Computed values

DFT-r2SCAN predicts that LaRh3C (space group Pm-3m) has a G of 55.0 GPa, an elastic modulus of 151 GPa, a Poisson's coefficient ν of 0.37, a density of 10.1 g/cm^3, a B of 192 GPa and a universal anisotropy factor A_U of 0.00.

DFT-r2SCAN gives CsUBS4 (space group P21/m) an electron effective mass along [100] of 2.9 m0 and an electron effective mass along b of 4.2 m0.

DFT-r2SCAN gives LaPt2Al (space group P6_3/mmc, hexagonal) a cell volume per atom of 20.8 Å3/atom.

r²SCAN shifted to the HSE06 gap predicts that Zn4In2O7 (space group P63/mmc) has a n_o(589 nm) of 2.12 and a refractive index at 589 nm for light polarized along c of 2.09.

DFT-r2SCAN predicts that MnIrAl2 (space group I4/mmm, tetragonal) has a Mn-3d N(E_F) per eV per Mn atom of 0.59, an Ir-5d N(E_F) per eV per Ir atom of 0.30 and an Al-3p N(E_F) per eV per Al atom of 0.13.

DFT-r2SCAN gives ordered CoGa0.5Al0.5 (space group P4/mmm, tetragonal) an elastic stiffness constant C11 of 353 GPa, an elastic stiffness constant C12 of 72.9 GPa, an elastic stiffness constant C13 of 122 GPa, an elastic stiffness constant C33 of 249 GPa, an elastic stiffness constant C44 of 142 GPa and an elastic stiffness constant C66 of 102 GPa.

DFT-r2SCAN predicts that Rb2Lu2(Te4O10)(TeO3)2 (space group P-1, triclinic) has a calculated band-gap energy of 3.65 eV.

DFT-r2SCAN gives ZrWMo (space group Imma) an imaginary part of the dielectric constant due to interband transitions at 0.5 eV of 28, an imaginary part of the dielectric constant due to interband transitions at 0.75 eV of 27, an imaginary part of the dielectric constant due to interband transitions at 1 eV of 31, an imaginary part of the dielectric constant due to interband transitions at 1.25 eV of 40, an imaginary part of the dielectric constant due to interband transitions at 1.5 eV of 40 and an imaginary part of the dielectric constant due to interband transitions at 2 eV of 36.

DFT-r2SCAN gives Gd3NbO7 (space group Cmcm, orthorhombic) an enthalpy of formation of -3.54 eV per atom.

DFT-r2SCAN gives Ca2LuRuO6 (space group P2_1/c, monoclinic) an average spin moment per Ru atom including induced moments of 2.93 Bohr magnetons.

r²SCAN+rVV10 predicts that In3Se4 (space group R-3m, rhombohedral) has a ⟨V_Bader⟩(In) of 18.3 Å³ and a ⟨V_Bader⟩(Se) of 30.3 Å³.

r²SCAN+rVV10 gives RbNaNp2Br8 (space group P-1, triclinic) an enthalpy of formation of -1.85 eV per atom.

r²SCAN shifted to the HSE06 gap gives NaBe2F5 (space group C2, monoclinic) an E_onset (direct absorption, α = 1/μm) of 9.31 eV, a calculated blueshift of the absorption onset from the bandgap of 0.18 eV, an E_onset (direct absorption, α = 10/μm) of 10.46 eV, an α at 589 nm (direct transitions only) of 0.00 per μm and an ideal PCE at 0.5 μm absorber thickness (direct transitions only) of 0.0 %.

DFT-r2SCAN predicts that arsenopyrite-type RuSbTe (space group P21/c) has a G of 80.7 GPa, an elastic modulus of 197 GPa, a Poisson's coefficient ν of 0.22, a density of 8.70 g/cm^3, a B of 117 GPa and a universal anisotropy factor A_U of 0.38. Experimentally, RuSbTe (P21/c) has a density of 8.87 g/cm³ (arsenopyrite type, 298 K, X-ray density).

DFT-r2SCAN gives V2Pd8Au (space group C2/m, monoclinic) a G of 63.4 GPa, an elastic modulus of 170 GPa, a Poisson's coefficient ν of 0.34, a density of 11.6 g/cm^3, a B of 176 GPa and a universal anisotropy factor A_U of 0.89.

DFT-r2SCAN gives BaPtGeO6 (space group P312, trigonal) a number of 5p electrons per barium atom in filled states of 5.9, a Ba 5p-band center vs. VBM (occupied states) of -10.73 eV, a number of 5d electrons per platinum atom in filled states of 7.1, a Pt 5d-band center vs. VBM (occupied states) of -5.05 eV, a number of 4s electrons per germanium atom in filled states of 0.6 and a Ge 4s-band center vs. VBM (occupied states) of -7.34 eV.